DFT results

crystal, system, functional, remark, r_min(E = 1 eV) [Å], r_min(E = 3 eV) [Å], r_min(E = 10 eV) [Å]
free pair of neutral cobalt and zirconium atoms, "lowest electronic state found, head-on collision, by centre-of-mass energy", scalar-relativistic MP2, "not checked against measurements; far from CCSD(T), as second order isn't enough", 1.417, 1.388, 1.315